transition-state theory on r²SCAN+rVV10 (no better than guessing on published processes) predicts that the initial uptake of MoO2Cl2 after the inhibitor (dimethylamino)trimethylsilane (100 Pa; a full layer wherever it stays) on Ru(0001), with a full layer of H in fcc hollows versus amorphous HfO2 with 6.7 OH per nm² (precursor at 10 Pa) (remark: this method missed its lab check on sticking probabilities; first steps on ideal surfaces, not a film's selectivity; one patch of a glass that a learned potential made; the limits are for a further step that takes 1 s or no time; this approach missed its lab check on selectivity) has a lower limit of log10 of the uptake rate on H-covered Ru over that on HfO2 (250 °C) of -12.3 and a upper limit of log10 of the uptake rate on H-covered Ru over that on HfO2 (250 °C) of -7.6.